Computed values

α-cristobalite SiO2(101) with 4.9 single silanols per nm², reaction Ge-O-H* + SiCl4 → Ge-O-SiCl3* + HCl (next cycle's ligand exchange; following O-H* + GeCl4 → O-GeCl3* + HCl and then O-GeCl3* + H2O → O-GeCl2(OH)* + HCl and then O-GeCl2(OH)* + H2O → O-GeCl(OH)2* + HCl and then O-GeCl(OH)2* + H2O → O-Ge(OH)3* + HCl; the grafted Ge is bonded to one O of the surface), 1.63 nm² cell | transition-state theory on HSE06-D3(BJ)//r²SCAN+rVV10 with a CCSD(T) cluster correction (remark: r2SCAN+rVV10 missed its lab check on barriers; a lower path may exist) | log10 k for the surface reaction of the adsorbed reactant (k in s⁻¹, 300 °C) 4.1 | log10 k for the surface reaction of the adsorbed reactant (k in s⁻¹, 400 °C) 5.3